Relaxed structures from a DFT study of a neutral In atom on Ga's site in clean GaAs(110), strained by +3.0% in its plane

They can include metastable forms and reference structures, such as a clean host or a free molecule. Learned potentials proposed many of the starting structures, and made any amorphous part.

A slab (As54Ga53H12In), relaxed in r2SCAN+rVV10 with the first 24 atoms held:
120
Lattice="12.34 0 0 0 11.6343 0 0 0 30" pbc="T T F"
H 0 0.541 6.032
H 4.113 0.541 6.032
H 8.227 0.541 6.032
H 2.057 3.846 6
H 6.17 3.846 6
H 10.283 3.846 6
H 0 6.358 6.032
H 4.113 6.358 6.032
H 8.227 6.358 6.032
H 2.057 9.663 6
H 6.17 9.663 6
H 10.283 9.663 6
As 0 1.454 7.26
As 4.113 1.454 7.26
As 8.227 1.454 7.26
Ga 2.057 2.909 7.26
Ga 6.17 2.909 7.26
Ga 10.283 2.909 7.26
As 0 7.271 7.26
As 4.113 7.271 7.26
As 8.227 7.271 7.26
Ga 2.057 8.726 7.26
Ga 6.17 8.726 7.26
Ga 10.283 8.726 7.26
Ga 0 5.724 9.188
Ga 4.113 5.724 9.188
Ga 8.227 5.724 9.188
Ga 0 11.542 9.188
Ga 4.113 11.542 9.189
Ga 8.227 11.542 9.189
As 2.057 4.302 9.256
As 6.17 4.302 9.255
As 10.283 4.302 9.256
As 2.057 10.119 9.255
As 6.17 10.119 9.256
As 10.283 10.119 9.255
As 0 1.389 11.168
As 4.113 1.388 11.171
As 8.227 1.388 11.171
Ga 2.057 2.813 11.207
Ga 6.17 2.812 11.205
Ga 10.283 2.813 11.207
As 0 7.205 11.169
As 4.113 7.206 11.168
As 8.226 7.206 11.168
Ga 2.057 8.629 11.205
Ga 6.17 8.63 11.207
Ga 10.283 8.629 11.205
Ga 0 5.724 13.147
Ga 4.114 5.725 13.145
Ga 8.226 5.725 13.145
Ga 0 11.542 13.145
Ga 4.113 11.541 13.15
Ga 8.227 11.54 13.15
As 2.057 4.299 13.167
As 6.17 4.299 13.163
As 10.283 4.299 13.167
As 2.056 10.116 13.164
As 6.17 10.115 13.168
As 10.284 10.116 13.164
As 0 1.39 15.119
As 4.114 1.386 15.126
As 8.226 1.386 15.126
Ga 2.059 2.812 15.13
Ga 6.17 2.812 15.124
Ga 10.281 2.812 15.13
As 0 7.204 15.122
As 4.113 7.206 15.12
As 8.227 7.206 15.12
Ga 2.057 8.631 15.127
Ga 6.17 8.631 15.133
Ga 10.283 8.631 15.127
As 2.059 4.3 17.092
As 6.17 4.302 17.082
As 10.281 4.3 17.092
Ga 0 5.72 17.096
Ga 4.114 5.729 17.099
Ga 8.226 5.729 17.099
As 2.054 10.124 17.087
As 6.17 10.123 17.096
As 10.286 10.124 17.087
Ga 4.114 11.549 17.112
Ga 8.226 11.549 17.112
Ga 0 11.55 17.097
Ga 6.17 2.828 19.049
Ga 2.046 8.626 19.035
Ga 10.294 8.626 19.035
As 0 1.38 19.078
As 4.115 1.384 19.096
As 8.225 1.384 19.096
Ga 2.057 2.817 19.055
Ga 10.283 2.817 19.055
As 0 7.181 19.074
As 4.108 7.208 19.069
As 8.232 7.208 19.069
Ga 6.17 8.642 19.059
As 2.062 4.321 21.04
As 10.278 4.321 21.04
As 6.17 4.382 20.989
As 2.045 10.127 21.013
As 10.295 10.127 21.013
As 6.17 10.159 21.043
Ga 0 5.739 21.107
Ga 4.107 5.77 21.094
Ga 8.233 5.77 21.094
Ga 0 11.56 21.098
Ga 4.086 11.555 21.118
Ga 8.254 11.556 21.118
Ga 2.025 2.407 22.539
Ga 10.315 2.407 22.539
Ga 2.052 8.234 22.532
Ga 6.17 8.243 22.534
Ga 10.289 8.234 22.532
In 6.17 2.389 22.667
As 0 1.236 23.193
As 0 7.062 23.196
As 4.112 7.074 23.192
As 8.228 7.074 23.192
As 3.958 1.131 23.268
As 8.382 1.131 23.268

A slab (As54Ga53H12In), relaxed in r2SCAN+rVV10 with the first 24 atoms held:
120
Lattice="12.34 0 0 0 11.6343 0 0 0 30" pbc="T T F"
H 0 0.541 6.032
H 4.113 0.541 6.032
H 8.227 0.541 6.032
H 2.057 3.846 6
H 6.17 3.846 6
H 10.283 3.846 6
H 0 6.358 6.032
H 4.113 6.358 6.032
H 8.227 6.358 6.032
H 2.057 9.663 6
H 6.17 9.663 6
H 10.283 9.663 6
As 0 1.454 7.26
As 4.113 1.454 7.26
As 8.227 1.454 7.26
Ga 2.057 2.909 7.26
Ga 6.17 2.909 7.26
Ga 10.283 2.909 7.26
As 0 7.271 7.26
As 4.113 7.271 7.26
As 8.227 7.271 7.26
Ga 2.057 8.726 7.26
Ga 6.17 8.726 7.26
Ga 10.283 8.726 7.26
Ga 0 5.725 9.188
Ga 4.113 5.725 9.188
Ga 8.227 5.725 9.188
Ga 0 11.542 9.189
Ga 4.113 11.541 9.187
Ga 8.227 11.542 9.189
As 2.057 4.302 9.255
As 6.17 4.302 9.255
As 10.283 4.302 9.256
As 2.057 10.118 9.257
As 6.17 10.119 9.257
As 10.283 10.119 9.256
As 0 1.389 11.17
As 4.113 1.389 11.166
As 8.226 1.389 11.17
Ga 2.057 2.813 11.205
Ga 6.17 2.813 11.205
Ga 10.283 2.813 11.206
As 0 7.206 11.169
As 4.113 7.205 11.17
As 8.227 7.206 11.169
Ga 2.057 8.629 11.208
Ga 6.17 8.629 11.208
Ga 10.283 8.63 11.207
Ga 0 5.725 13.146
Ga 4.113 5.724 13.147
Ga 8.227 5.725 13.146
Ga 0.001 11.541 13.147
Ga 4.113 11.541 13.142
Ga 8.225 11.541 13.147
As 2.056 4.299 13.164
As 6.17 4.299 13.164
As 10.283 4.298 13.167
As 2.057 10.115 13.168
As 6.17 10.115 13.168
As 10.283 10.119 13.166
As 0.002 1.384 15.124
As 4.113 1.386 15.115
As 8.225 1.384 15.124
Ga 2.056 2.813 15.127
Ga 6.17 2.813 15.127
Ga 10.283 2.806 15.126
As 4.113 7.206 15.123
As 8.229 7.209 15.12
As 12.337 7.209 15.12
Ga 2.057 8.632 15.135
Ga 6.169 8.632 15.135
Ga 10.283 8.634 15.129
As 2.048 4.314 17.081
As 6.179 4.314 17.081
As 10.283 4.29 17.088
Ga 4.113 5.731 17.102
Ga 8.237 5.726 17.091
Ga 12.33 5.726 17.092
As 2.058 10.119 17.103
As 6.169 10.119 17.103
As 10.283 10.118 17.096
Ga 0.001 11.543 17.106
Ga 8.226 11.543 17.106
Ga 4.113 11.551 17.1
As 4.113 1.443 19.03
Ga 2.044 2.832 19.036
Ga 6.183 2.832 19.036
Ga 10.283 2.801 19.048
As 0.003 1.37 19.088
As 8.224 1.37 19.088
As 4.113 7.198 19.084
As 8.237 7.184 19.074
As 12.33 7.184 19.074
Ga 2.043 8.616 19.052
Ga 6.184 8.616 19.052
Ga 10.283 8.632 19.056
As 2.054 4.328 21.021
As 6.173 4.328 21.021
As 10.283 4.311 21.022
Ga 4.114 5.744 21.102
Ga 8.234 5.735 21.098
Ga 12.333 5.736 21.098
As 1.955 10.065 21.067
As 6.272 10.065 21.067
As 10.283 10.127 21.052
Ga 8.253 11.561 21.124
Ga 12.314 11.561 21.124
In 4.113 11.574 21.215
Ga 10.284 2.418 22.544
Ga 2.057 2.476 22.594
Ga 6.17 2.476 22.594
Ga 2.024 8.168 22.571
Ga 6.203 8.168 22.571
Ga 10.283 8.208 22.554
As 0.004 1.26 23.208
As 8.223 1.26 23.208
As 4.113 7.037 23.207
As 8.253 7 23.221
As 12.314 7 23.221
As 4.113 1.424 23.411

A slab (As54Ga53H12In), relaxed in r2SCAN+rVV10 with the first 24 atoms held:
120
Lattice="12.34 0 0 0 11.6343 0 0 0 30" pbc="T T F"
H 0 0.541 6.032
H 4.113 0.541 6.032
H 8.227 0.541 6.032
H 2.057 3.846 6
H 6.17 3.846 6
H 10.283 3.846 6
H 0 6.358 6.032
H 4.113 6.358 6.032
H 8.227 6.358 6.032
H 2.057 9.663 6
H 6.17 9.663 6
H 10.283 9.663 6
As 0 1.454 7.26
As 4.113 1.454 7.26
As 8.227 1.454 7.26
Ga 2.057 2.909 7.26
Ga 6.17 2.909 7.26
Ga 10.283 2.909 7.26
As 0 7.271 7.26
As 4.113 7.271 7.26
As 8.227 7.271 7.26
Ga 2.057 8.726 7.26
Ga 6.17 8.726 7.26
Ga 10.283 8.726 7.26
Ga 0 5.725 9.189
Ga 4.113 5.726 9.189
Ga 8.227 5.725 9.189
Ga 0 11.542 9.189
Ga 4.113 11.541 9.189
Ga 8.227 11.541 9.189
As 2.057 4.302 9.256
As 6.17 4.304 9.252
As 10.283 4.302 9.256
As 2.056 10.119 9.256
As 6.17 10.118 9.257
As 10.284 10.119 9.256
As 0 1.392 11.167
As 4.114 1.387 11.169
As 8.226 1.387 11.169
Ga 2.059 2.812 11.206
Ga 6.17 2.812 11.197
Ga 10.281 2.812 11.206
As 0 7.204 11.172
As 4.113 7.206 11.171
As 8.227 7.206 11.171
Ga 2.056 8.631 11.207
Ga 6.17 8.63 11.209
Ga 10.284 8.631 11.207
Ga 0 5.715 13.144
Ga 4.113 5.724 13.148
Ga 8.227 5.724 13.148
Ga 0 11.547 13.144
As 2.059 4.294 13.169
As 6.17 4.297 13.152
As 10.281 4.294 13.169
As 2.053 10.121 13.164
As 6.17 10.118 13.169
As 10.287 10.121 13.164
Ga 4.114 11.544 13.151
Ga 8.226 11.544 13.151
As 0 1.386 15.126
As 4.114 1.386 15.132
As 8.226 1.386 15.132
Ga 2.057 2.811 15.136
Ga 6.17 2.818 15.117
Ga 10.283 2.811 15.136
As 0 7.189 15.119
As 4.104 7.219 15.114
As 8.236 7.219 15.114
Ga 2.043 8.626 15.118
Ga 6.17 8.634 15.134
Ga 10.297 8.626 15.118
As 6.17 4.381 17.016
As 2.059 4.3 17.1
As 10.281 4.3 17.1
Ga 0 5.722 17.108
Ga 4.098 5.755 17.096
Ga 8.242 5.756 17.096
As 2.042 10.096 17.088
As 6.17 10.116 17.102
As 10.298 10.096 17.088
Ga 0 11.541 17.104
Ga 4.091 11.517 17.096
Ga 8.249 11.517 17.096
As 4.005 1.296 19.097
As 8.335 1.296 19.097
As 0 1.375 19.085
Ga 2.034 2.812 19.062
In 6.17 2.808 19.095
Ga 10.306 2.812 19.062
As 0 7.186 19.09
As 4.113 7.195 19.098
As 8.227 7.195 19.098
Ga 2.053 8.624 19.062
Ga 6.17 8.632 19.065
Ga 10.287 8.624 19.062
As 2.059 4.327 21.046
As 10.281 4.327 21.046
As 6.17 10.146 21.045
Ga 0 5.744 21.12
As 2.037 10.119 21.053
As 10.303 10.118 21.053
Ga 4.087 11.53 21.136
Ga 8.254 11.53 21.136
Ga 0 11.562 21.111
As 6.17 4.41 21.205
Ga 4.095 5.781 21.153
Ga 8.246 5.781 21.153
Ga 2.056 2.416 22.544
Ga 10.284 2.416 22.544
Ga 6.17 2.419 22.58
Ga 2.036 8.232 22.575
Ga 10.304 8.232 22.575
Ga 6.17 8.251 22.564
As 0 1.247 23.199
As 4.107 1.244 23.204
As 8.233 1.244 23.204
As 0 7.036 23.229
As 4.101 7.1 23.24
As 8.239 7.1 23.24

A slab (As54Ga53H12In), relaxed in r2SCAN+rVV10 with the first 24 atoms held:
120
Lattice="12.34 0 0 0 11.6343 0 0 0 30" pbc="T T F"
H 0 0.541 6.032
H 4.113 0.541 6.032
H 8.227 0.541 6.032
H 2.057 3.846 6
H 6.17 3.846 6
H 10.283 3.846 6
H 0 6.358 6.032
H 4.113 6.358 6.032
H 8.227 6.358 6.032
H 2.057 9.663 6
H 6.17 9.663 6
H 10.283 9.663 6
As 0 1.454 7.26
As 4.113 1.454 7.26
As 8.227 1.454 7.26
Ga 2.057 2.909 7.26
Ga 6.17 2.909 7.26
Ga 10.283 2.909 7.26
As 0 7.271 7.26
As 4.113 7.271 7.26
As 8.227 7.271 7.26
Ga 2.057 8.726 7.26
Ga 6.17 8.726 7.26
Ga 10.283 8.726 7.26
Ga -0.001 5.725 9.189
Ga 4.113 5.725 9.19
Ga 8.228 5.725 9.189
Ga 0.002 11.541 9.188
Ga 4.113 11.539 9.179
Ga 8.225 11.541 9.188
As 2.056 4.303 9.256
As 6.171 4.303 9.256
As 10.283 4.3 9.258
As 2.057 10.118 9.256
As 6.17 10.118 9.256
As 10.283 10.122 9.254
As 0.002 1.384 11.172
As 4.113 1.388 11.151
As 8.225 1.384 11.172
Ga 2.056 2.813 11.207
Ga 6.171 2.812 11.207
Ga 10.283 2.803 11.205
As 4.113 7.208 11.172
As 8.231 7.21 11.168
As 12.336 7.21 11.168
Ga 2.056 8.631 11.211
Ga 6.17 8.631 11.211
Ga 10.283 8.636 11.205
Ga 8.241 5.719 13.136
Ga 12.325 5.719 13.136
Ga 4.113 11.547 13.125
As 2.046 4.313 13.158
As 6.181 4.313 13.158
As 10.283 4.282 13.165
Ga 4.113 5.727 13.15
As 2.057 10.114 13.176
As 6.169 10.114 13.176
As 10.283 10.114 13.173
Ga 0 11.54 13.154
Ga 8.226 11.54 13.154
As 4.113 1.466 15.032
As 0.002 1.384 15.132
As 8.225 1.384 15.133
Ga 2.042 2.838 15.122
Ga 6.185 2.838 15.122
Ga 10.283 2.807 15.14
As 4.113 7.2 15.132
As 8.242 7.18 15.12
As 12.324 7.18 15.12
Ga 2.034 8.598 15.122
Ga 6.193 8.598 15.122
Ga 10.283 8.625 15.135
As 2.056 4.302 17.108
As 6.17 4.302 17.108
As 10.283 4.294 17.107
Ga 4.113 5.728 17.116
Ga 8.23 5.723 17.118
Ga 12.337 5.723 17.118
As 1.946 10.033 17.106
As 6.28 10.033 17.106
As 10.283 10.109 17.105
In 4.113 11.527 17.121
Ga 8.252 11.541 17.116
Ga 12.315 11.541 17.116
As 0.003 1.381 19.095
As 8.224 1.381 19.095
Ga 2.043 2.846 19.095
Ga 6.184 2.846 19.094
Ga 10.283 2.814 19.074
As 4.113 7.192 19.099
As 8.242 7.172 19.115
As 12.325 7.172 19.115
Ga 2.035 8.602 19.088
Ga 6.191 8.602 19.088
Ga 10.283 8.628 19.072
As 4.113 1.462 19.204
As 2.06 10.151 21.048
As 6.167 10.151 21.048
As 10.284 10.151 21.044
As 2.047 4.342 21.079
As 6.18 4.342 21.079
As 10.283 4.311 21.07
Ga 4.114 5.753 21.132
Ga 0.002 11.569 21.119
Ga 8.225 11.569 21.119
Ga 8.241 5.745 21.15
Ga 12.325 5.745 21.15
Ga 4.114 11.581 21.171
Ga 2.059 2.42 22.573
Ga 6.168 2.42 22.573
Ga 10.283 2.401 22.566
Ga 2.055 8.245 22.555
Ga 6.172 8.245 22.555
Ga 10.283 8.254 22.558
As 0.004 1.239 23.218
As 8.223 1.239 23.218
As 4.113 7.081 23.216
As 8.232 7.087 23.224
As 12.335 7.087 23.224
As 4.113 1.262 23.267

A slab (As54Ga53H12In), relaxed in r2SCAN+rVV10 with the first 24 atoms held:
120
Lattice="12.34 0 0 0 11.6343 0 0 0 30" pbc="T T F"
H 0 0.541 6.032
H 4.113 0.541 6.032
H 8.227 0.541 6.032
H 2.057 3.846 6
H 6.17 3.846 6
H 10.283 3.846 6
H 0 6.358 6.032
H 4.113 6.358 6.032
H 8.227 6.358 6.032
H 2.057 9.663 6
H 6.17 9.663 6
H 10.283 9.663 6
As 0 1.454 7.26
As 4.113 1.454 7.26
As 8.227 1.454 7.26
Ga 2.057 2.909 7.26
Ga 6.17 2.909 7.26
Ga 10.283 2.909 7.26
As 0 7.271 7.26
As 4.113 7.271 7.26
As 8.227 7.271 7.26
Ga 2.057 8.726 7.26
Ga 6.17 8.726 7.26
Ga 10.283 8.726 7.26
As 2.046 4.316 9.248
As 6.181 4.316 9.248
Ga 4.113 5.727 9.192
Ga 8.239 5.72 9.181
Ga 12.328 5.72 9.181
Ga 0 11.541 9.192
Ga 4.113 11.541 9.175
Ga 8.227 11.541 9.192
As 10.283 4.289 9.258
As 2.056 10.114 9.264
As 6.171 10.115 9.264
As 10.283 10.116 9.26
As 4.113 1.468 11.081
As 0.002 1.383 11.179
As 8.225 1.383 11.179
Ga 2.042 2.837 11.198
Ga 6.185 2.837 11.198
Ga 10.283 2.805 11.216
As 4.113 7.201 11.179
As 8.242 7.182 11.169
As 12.324 7.182 11.169
Ga 2.034 8.598 11.199
Ga 6.193 8.598 11.199
Ga 10.283 8.626 11.213
As 2.056 4.296 13.182
As 6.171 4.296 13.182
As 10.283 4.287 13.181
Ga 4.113 5.722 13.161
Ga 8.23 5.716 13.162
Ga 12.336 5.716 13.162
As 1.948 10.029 13.182
As 6.279 10.029 13.182
As 10.283 10.105 13.182
In 4.113 11.524 13.165
Ga 8.251 11.535 13.162
Ga 12.316 11.535 13.162
As 0.002 1.384 15.14
As 8.224 1.384 15.141
As 4.113 7.2 15.141
As 4.113 1.467 15.248
Ga 2.042 2.839 15.171
Ga 6.185 2.839 15.171
Ga 10.283 2.807 15.151
As 8.242 7.179 15.155
As 12.324 7.179 15.155
Ga 2.034 8.598 15.168
Ga 6.193 8.597 15.168
Ga 10.283 8.624 15.154
As 2.046 4.318 17.133
As 6.181 4.318 17.133
As 10.283 4.287 17.125
Ga 4.113 5.732 17.128
Ga 8.241 5.725 17.144
Ga 12.325 5.725 17.144
As 2.057 10.118 17.112
As 6.169 10.118 17.113
As 10.283 10.119 17.114
Ga 0 11.545 17.124
Ga 8.226 11.545 17.124
Ga 4.113 11.552 17.159
As 0.002 1.376 19.106
As 4.113 1.379 19.136
As 8.224 1.376 19.106
Ga 2.056 2.817 19.084
Ga 6.17 2.817 19.084
Ga 10.283 2.807 19.084
As 4.113 7.202 19.105
As 8.23 7.205 19.11
As 12.336 7.205 19.11
Ga 2.057 8.639 19.079
Ga 6.17 8.639 19.079
Ga 10.283 8.642 19.083
As 2.056 4.332 21.063
As 6.171 4.332 21.063
As 10.283 4.33 21.058
Ga -0.001 5.753 21.132
Ga 4.113 5.752 21.129
Ga 8.228 5.753 21.132
As 2.058 10.147 21.064
As 6.169 10.147 21.064
As 10.283 10.152 21.063
Ga 0.002 11.568 21.133
Ga 8.225 11.568 21.133
Ga 4.114 11.57 21.157
Ga 2.058 2.424 22.568
Ga 6.169 2.424 22.568
Ga 10.283 2.422 22.561
Ga 2.056 8.235 22.562
Ga 6.171 8.235 22.562
Ga 10.283 8.239 22.561
As 0 1.256 23.221
As 4.113 1.262 23.242
As 8.227 1.256 23.221
As 4.113 7.069 23.22
As 8.228 7.07 23.223
As 12.338 7.07 23.223
